Calculated properties

Formula & Space group & Case & Theory & Remark & Result \\
\hline
titanium tin oxide TiSnO$_4$ & I4$_1$md & - & r2SCAN & - & volume 11.3 Å³ per atom \\
FeMgPrCaO$_6$ & P2$_1$ & - & HSE06 & 4f levels left out & calculated least direct gap 2.64 eV \\
ordered Na$_{0.5}$Li$_{1.5}$AgSb & P$\bar{4}$m2 & - & r2SCAN & - & volume 19.1 Å³ per atom \\
Zr-Ni-In-Bi compound Zr$_2$Ni$_2$InBi & I$\bar{4}$2d & - & r²SCAN+rVV10 & - & formation energy -0.57 eV per atom \\
U-Mo-Cr compound U$_4$MoCr & P6/mmm & - & LDA & - & magnetic moment 0.00 μB per atom \\
SnAlAsO$_6$ & P312 & - & r2SCAN & - & bulk modulus 228 GPa \\
InAsS$_3$ & Pnma & carriers: electrons & HSE06 & - & electron mass in HSE06, in the lightest direction 0.17 mₑ; electron mass in HSE06, in the heaviest direction 1.79 mₑ; assured density-of-states mass of the electrons in HSE06 1.15 mₑ; complexity factor of the electrons in HSE06 4.4; assured complexity factor of the electrons in HSE06 4.4; least vertical distance from the electrons' band to the next, near its edge, in HSE06 0.05 eV \\
Fe$_4$Ba$_2$OS$_5$ & Pmm2 & - & r²SCAN with the gap of HSE06, with independent particles & - & film's extinction coefficient k at 193 nm 0.76; film's refractive index n at 193 nm 2.18 \\